Calculated properties

the GaSb$_{0.75}$As$_{0.25}$–Al$_{0.25}$In$_{0.75}$As heterointerface grown on GaAs$_{0.3125}$Sb$_{0.6875}$(001) was studied in HSE06 + spin-orbit coupling, where its E$_{c}$(Al0.25In0.75As) - E$_{c}$(GaSb0.75As0.25) equals -0.381 eV, its E$_{v}$(GaSb0.75As0.25) - E$_{v}$(Al0.25In0.75As) equals 0.650 eV, its theoretical energy gap of GaSb0.75As0.25 equals 0.588 eV and its theoretical energy gap of Al0.25In0.75As equals 0.856 eV.